Simulation summary

At the Boltzmann transport at a constant relaxation time (r2SCAN's bands fitted to HSE06's, with spin-orbit coupling) level, PbSnPoTe (space group R3m) (temperature: 300, bands: hse06, doping: 20) shows a (S²σ)_max for hole doping (CRTA, τ = 10 fs, T = 300 K) of 11.2 μW/(cm K²), a maximum p-type power factor along the best axis at room temperature (τ = 10 fs) of 15.2 μW/(cm K²) and a best-to-worst-axis S²σ ratio at room temperature, at the hole concentration that maximizes the best-axis S²σ of 1.0.